Calculated properties

SrPdF6 (R-3m) | mBEEF (remark: doubtful) | average electron effective mass 2.26 m_0
CsInC2S6 (R-3) | PBEsol | calculated minimum direct band gap 1.197 eV
Cs4H4S2TeSe (#8) | HSE06 | highest Γ-point phonon frequency of the simulation cell 2680 cm⁻¹ | energy relative to the composition-weighted average of Cs2H2SSe and Cs2H2STe in their Pm forms 1.325 meV atom⁻¹
KRbCdZn2Se4 (#8) | SevenNet-l3i5+D3(BJ) (machine-learned potential) | atomic volume 26.2 Å³/atom
VTa3 (P4/mmm) | PBEsol | atomic volume 16.6 Å³/atom
PdB (I4/mmm) | r2SCAN | bulk resistivity × MFP, basal plane 15.10 10⁻¹⁶ Ω m² | ρλ along the c-axis 54.01 10⁻¹⁶ Ω m²
Ni2Ge3O8 (#12) | PBEsol+U | average electron effective mass 0.33 m_0
zirconium selenide ZrSe (#129), with the lattice vectors of ZrS | PET-OMat-S (machine-learned potential) | lowest optical-branch frequency at the BZ center (negative for an imaginary mode) 70.49 cm⁻¹
Cu2Al (Cmmm) | HSE06 (remark: doubtful: it relaxed to a cell whose proportions differ from the given one's by over 8%) | calculated band gap 0.00 eV
BiSbS2F2 (Pmn21) | LDA | average electron effective mass 0.53 m_0
cesium silver bromide Cs5AgBr4 (#139) | r2SCAN+D4 | atomic volume 49.1 Å³/atom
Sr2AuO4 (I4/mmm) | LDA | bulk elastic modulus 137 GPa